La$_2$ZrN$_2$Se$_2$ (I4/mmm) | r²SCAN (remark: has imaginary modes; without LO-TO splitting) | maximum zone-center phonon frequency (no LO-TO splitting) 521 1/cm
BaMn$_2$O$_3$ (Immm), at 600 K | r2SCAN+U | lattice thermal conductivity along the a axis 2.2 W/mK | κ$_{lat}$ (b axis) 2.9 W/mK | κ$_{ph}$ ∥ c 2.4 W/mK